[binary-encounter-Bethe (BEB) theory on G0W0 levels//ωB97X-D3(BJ)] gaseous Co(CO)(NO)(PMe3), name: carbonyl(nitrosyl)(trimethylphosphine)cobalt (remark: not checked against measurements; spin-contaminated): total electron-impact ionization cross section at 8 eV = 0.149 Å², total electron-impact ionization cross section at 10 eV = 0.866 Å², total electron-impact ionization cross section at 12 eV = 1.71 Å², total electron-impact ionization cross section at 15 eV = 3.41 Å², total electron-impact ionization cross section at 20 eV = 8.10 Å², total electron-impact ionization cross section at 30 eV = 15.3 Å²
[binary-encounter-Bethe (BEB) theory on Hartree-Fock orbitals with an ωB97M-V threshold] gaseous Sc(NH2)(NEtMe)2, name: amidobis(ethylmethylamido)scandium (remark: not checked against measurements): total electron-impact ionization cross section at 8 eV = 0.0854 Å², total electron-impact ionization cross section at 10 eV = 0.699 Å², total electron-impact ionization cross section at 12 eV = 1.71 Å², total electron-impact ionization cross section at 15 eV = 4.06 Å², total electron-impact ionization cross section at 20 eV = 9.76 Å², total electron-impact ionization cross section at 30 eV = 18.2 Å²
[binary-encounter-Bethe (BEB) theory on G0W0 levels//ωB97X-D3(BJ)] gaseous InH(OH2), name: aquahydridoindium (remark: not checked against measurements): total electron-impact ionization cross section at 8 eV = 0.131 Å², total electron-impact ionization cross section at 10 eV = 0.863 Å², total electron-impact ionization cross section at 12 eV = 1.53 Å², total electron-impact ionization cross section at 15 eV = 2.58 Å², total electron-impact ionization cross section at 20 eV = 4.08 Å², total electron-impact ionization cross section at 30 eV = 6.07 Å²
[binary-encounter-Bethe (BEB) theory on G0W0 levels//ωB97X-D3(BJ)] gaseous Os(OH), name: hydroxoosmium (remark: not checked against measurements): total electron-impact ionization cross section at 8 eV = 0.0650 Å², total electron-impact ionization cross section at 10 eV = 0.712 Å², total electron-impact ionization cross section at 12 eV = 1.73 Å², total electron-impact ionization cross section at 15 eV = 3.19 Å², total electron-impact ionization cross section at 20 eV = 5.23 Å², total electron-impact ionization cross section at 30 eV = 7.63 Å²
[binary-encounter-Bethe (BEB) theory on Hartree-Fock orbitals with an ωB97M-V threshold] gaseous Mo(PhEt)2, name: bis(ethylbenzene)molybdenum (remark: not checked against measurements): total electron-impact ionization cross section at 8 eV = 2.51 Å², total electron-impact ionization cross section at 10 eV = 4.56 Å², total electron-impact ionization cross section at 12 eV = 7.12 Å², total electron-impact ionization cross section at 15 eV = 11.5 Å²
[binary-encounter-Bethe (BEB) theory on Hartree-Fock orbitals with an ωB97M-V threshold] gaseous TiCl2(NMe2), name: dichloro(dimethylamido)titanium (remark: not checked against measurements; its ionization threshold is unsure): total electron-impact ionization cross section at 8 eV = 0.00265 Å², total electron-impact ionization cross section at 10 eV = 0.146 Å²